compound	symmetry	system	functional	remark	result
HgIn2Se4	P-42m	(112) surface	r²SCAN+rVV10	perhaps lowered by a distortion	surface formation energy 0.5 J m⁻²
tetragonal La2Ge	I4/mmm	-	r2SCAN meta-GGA	-	K0 50 GPa
orthorhombic V2BeSi3(110) slab	C222_1	-	r2SCAN meta-GGA	-	work function 4.7 eV
monoclinic Pd5Ga2O8	C2/m	-	r2SCAN meta-GGA	-	ΔHf -1.0 eV/atom
tetragonal HgCdAs2P2(103) slab	P4_1	-	r2SCAN meta-GGA	may be polar	surface formation energy 0.5 J m⁻²
tetragonal LiSc2Zn4Al(111) slab	P4/mmm	-	DFT (PBEsol)	-	surface formation energy 1.4 J m⁻²
orthorhombic Sn3TeSe2	Pnma	temperature: 600, bands: hse06, carriers: electrons, doping: 19	perturbation theory (r²SCAN)	-	ion-clamped dielectric constant passed to AMSET 17.1
tetragonal CoTaO4	I4_1md	-	r²SCAN+U	-	shear modulus G 104 GPa; Young's modulus 269 GPa
trigonal Ti4Ge2N7	P-3m1	-	r²SCAN, from the optical spectrum	-	free-carrier plasma energy 3.76 eV
monoclinic Na6MgAl4CrO12	Pc	-	r²SCAN+U	the magnetic order is undecided	maximum on-site magnetic moment 1.53 μ_B; magnetic polarization J 0.08 T; FM stabilisation energy against the most favourable competing order 0.0 meV per magnetic atom
tetragonal AlTiSbO6	P4_2nm	-	r²SCAN+U	-	net magnetic moment μ 0.0 μB per atom
rhombohedral BaCdPbP2	R-3m	temperature: 600, bands: hse06, carriers: holes, doping: 19	strained cells' stresses (r²SCAN)	-	P-wave modulus (AMSET input) 74 GPa
NiGe2SiO7	P1	-	r²SCANh	the magnetic order is undecided	maximum on-site magnetic moment 1.71 μ_B; magnetic polarization J 0.00 T; FM stabilisation energy against the most favourable competing order 0.0 meV per magnetic atom
orthorhombic FeSi2	Cmce	-	perturbation theory (r²SCAN)	-	ion-clamped dielectric constant passed to AMSET 21.0
cubic V2W(311) slab	Fd-3m	-	r2SCAN meta-GGA	-	surface formation energy 3.3 J m⁻²
Li6SrCa6	Immm	-	r2SCAN meta-GGA	-	K0 15 GPa